DFT results

According to DFT (PBEsol), monoclinic Al<sub>4</sub>O<sub>7</sub>Sr (C2/c) (-3.6% axial strain in the [100] direction) has an elastic strain energy of 7.434 meV atom⁻¹ and a uniaxial stress (+ tensile, − compressive) of -4.807 GPa.
According to PET-OMat-S (machine-learned potential), tetragonal Cu<sub>4</sub>O<sub>3</sub> (I4<sub>1</sub>/amd) (-3% isotropic strain within the (001) plane) has an elastic strain energy of 7.293 meV atom⁻¹ and an average in-plane normal stress (+ tensile, − compressive) of -3.196 GPa.